Simulation summary

Mo9S2 [I4/mmm]
functional: r2SCAN+rVV10
density: 8.80 g/cm³
energy above competing phases: 139 meV/atom
cohesive energy: 5.60 eV/atom
states at Fermi level: 0.65 per eV per atom

TiSi2 [Immm]
functional: r2SCAN meta-GGA
density: 4.13 g/cm³
cohesive energy: 5.02 eV/atom
states at Fermi level: 0.406 per eV per atom
experiment: TiSi2 (Fddd): density 4.13 g/cm³ (pycnometry)

CsZr3CoP2S2 [R-3m, #166]
functional: r2SCAN meta-GGA
density: 5.43 g/cm³
energy above competing phases: 21 meV/atom
cohesive energy: 5.41 eV/atom
states at Fermi level: 0.19 per eV per atom

NaScZr2N4 (sodium scandium zirconium nitride) [R-3m, #166]
functional: r2SCAN meta-GGA
density: 5.07 g/cm³
energy above competing phases: 1 meV/atom
cohesive energy: 6.20 eV/atom

Cu2MoO4 (copper molybdenum oxide) [I-43d, #220]
functional: r2SCAN+U
density: 3.42 g/cm³
energy above competing phases: 115 meV/atom

YCuI4 (yttrium copper iodide) [C2/m, #12]
functional: r2SCAN+D4
density: 4.94 g/cm³
energy above competing phases: 35 meV/atom

RbGd2AlTa2O10 [C2/c, #15]
functional: r2SCAN+rVV10
density: 7.52 g/cm³
cohesive energy: 7.01 eV/atom

La2IrTe [R-3m]
functional: r2SCAN+rVV10
density: 8.30 g/cm³
energy above competing phases: 21 meV/atom
cohesive energy: 5.93 eV/atom
states at Fermi level: 0.62 per eV per atom

HgBeS2 (mercury beryllium sulfide) [I-42d, #122]
functional: r2SCAN meta-GGA
density: 5.92 g/cm³
energy above competing phases: 45 meV/atom
cohesive energy: 3.23 eV/atom

Ti3Pt2C2 (titanium platinum carbide) [R-3m, #166]
functional: r2SCAN meta-GGA
density: 10.48 g/cm³
energy above competing phases: 92 meV/atom
cohesive energy: 6.69 eV/atom
states at Fermi level: 0.38 per eV per atom

Re6C3N [P-6m2, #187]
functional: r2SCAN meta-GGA
density: 17.40 g/cm³
energy above competing phases: 56 meV/atom
cohesive energy: 7.31 eV/atom
states at Fermi level: 0.31 per eV per atom

LaMg2P2 (lanthanum magnesium phosphide) [P-3m1, #164]
functional: r2SCAN meta-GGA
density: 3.71 g/cm³
energy above competing phases: -12 meV/atom
cohesive energy: 3.98 eV/atom
states at Fermi level: 0.33 per eV per atom

Bi2SiS4 [Ccce]
functional: r2SCAN+rVV10
density: 5.58 g/cm³
energy above competing phases: 60 meV/atom
cohesive energy: 3.65 eV/atom

chalcopyrite CuInS2 [I-42d, #122]
functional: r2SCAN+rVV10
density: 4.81 g/cm³
energy above competing phases: -33 meV/atom
cohesive energy: 3.87 eV/atom
experiment: density 4.75 g/cm³ (chalcopyrite)

Au3Sc2GaO6 (gold scandium gallium oxide) [C2/m, #12]
functional: r2SCAN meta-GGA
density: 8.87 g/cm³
cohesive energy: 5.22 eV/atom

SrY8Si9 [Cmcm]
functional: DFT-LDA
density: 4.60 g/cm³
energy above competing phases: 10 meV/atom
states at Fermi level: 0.51 per eV per atom

Lu2TaS6 (lutetium tantalum sulfide) [P-31m, #162]
functional: r2SCAN+D4
density: 5.85 g/cm³
energy above competing phases: 141 meV/atom
states at Fermi level: 0.47 per eV per atom

CoTa3S6 (cobalt tantalum sulfide) [P6322, #182]
functional: r2SCAN meta-GGA
density: 7.60 g/cm³
energy above competing phases: -16 meV/atom
cohesive energy: 5.80 eV/atom
states at Fermi level: 0.32 per eV per atom

Bi4NbO7Cl3 [Cm, #8]
functional: r2SCAN+D4
density: 7.51 g/cm³
energy above competing phases: 45 meV/atom

Cs6Tl2YTe4F23 [P-1, #2]
functional: r2SCAN+rVV10
density: 4.70 g/cm³
energy above competing phases: 107 meV/atom
cohesive energy: 3.87 eV/atom

Ce4FeCo3Si4 (cerium iron cobalt silicide) [P-42m, #111]
functional: r2SCAN meta-GGA
density: 6.75 g/cm³
energy above competing phases: 7 meV/atom
cohesive energy: 5.06 eV/atom
states at Fermi level: 0.83 per eV per atom

La2Ni3CuSb4 (lanthanum nickel copper antimonide) [P-4m2, #115]
functional: r2SCAN meta-GGA
density: 8.12 g/cm³
energy above competing phases: 8 meV/atom
cohesive energy: 4.31 eV/atom
states at Fermi level: 0.31 per eV per atom

Cu6B3CN4 [P3m1, #156]
functional: r2SCAN+rVV10
density: 6.58 g/cm³
cohesive energy: 5.33 eV/atom
states at Fermi level: 0.194 per eV per atom

BaFeO2 (barium iron oxide) [P42/mmc, #131]
functional: r2SCAN+U
density: 5.88 g/cm³

K2NaInSb2 (potassium sodium indium antimonide) [Ibam, #72]
functional: r2SCAN+rVV10
density: 3.77 g/cm³
energy above competing phases: 16 meV/atom
cohesive energy: 2.47 eV/atom
experiment: K2NaInSb2 (phase not stated): density 3.784 g/cm³ (calculated from X-ray cell)

Ti13Se8S18 [P-3, #147]
functional: r2SCAN+rVV10
density: 3.86 g/cm³
energy above competing phases: 3 meV/atom
cohesive energy: 5.06 eV/atom
states at Fermi level: 0.04 per eV per atom

Ca2SnGeS4 [Cm]
functional: r2SCAN meta-GGA
density: 3.52 g/cm³
cohesive energy: 4.27 eV/atom

PbGd12In3O24 (lead gadolinium indium oxide) [R-3, #148]
functional: r2SCAN meta-GGA
density: 7.66 g/cm³
energy above competing phases: 27 meV/atom
cohesive energy: 6.33 eV/atom

YHf2B6 [P6/mmm]
functional: r2SCAN meta-GGA
density: 8.92 g/cm³
energy above competing phases: 33 meV/atom
cohesive energy: 6.90 eV/atom
states at Fermi level: 0.16 per eV per atom

ScZrBi2 intermetallic [P-3m1, #164]
functional: r2SCAN+rVV10
density: 8.52 g/cm³
energy above competing phases: 26 meV/atom
cohesive energy: 4.48 eV/atom
states at Fermi level: 0.48 per eV per atom

pseudobrookite-type Al2TiO5
functional: r2SCAN meta-GGA
density: 3.72 g/cm³
energy above competing phases: 23 meV/atom
cohesive energy: 6.55 eV/atom
experiment: density 3.73 g/cm³ (theoretical (X-ray) density)

ordered TlGaSe1.5S0.5 [Aea2, #41]
functional: r2SCAN meta-GGA
density: 6.34 g/cm³
energy above competing phases: 20 meV/atom
cohesive energy: 3.24 eV/atom